Calculated properties

| formula | case | method | remark | result |
|---|---|---|---|---|
| amorphous SiO2 with 4.1 OH per nm² | reaction OH* + toluidine → C7H8N* + H2O (toluidine = p-toluidine), 1.45 nm² cell, gas at 10 Pa | transition-state theory on optB88-vdW//r2SCAN+rVV10 | not checked against measurements; one patch of a glass that a learned potential made; the slab has a lower form | Ea for desorption of the gaseous product (Arrhenius, 250 °C) 0.43 eV; log10 of the desorption rate constant of the gaseous product in s⁻¹ at 250 °C 11.5 |
| solid Co(C14H24N2)(C5H5) (C14H24N2 has SMILES C(C=NC1CCCCC1)=NC1CCCCC1) | molecular crystal, space group P-1, 2 formula units per primitive cell | rev-vdW-DF2 | - | mean Co-N bond length 1.858 angstrom; mean Co-C bond length 2.056 angstrom; closest intermolecular C···H contact 2.61 angstrom; nearest H–H distance between neighbouring molecules 2.11 angstrom; nearest C–C distance between neighbouring molecules 3.54 angstrom; closest intermolecular Co···C contact 3.90 angstrom |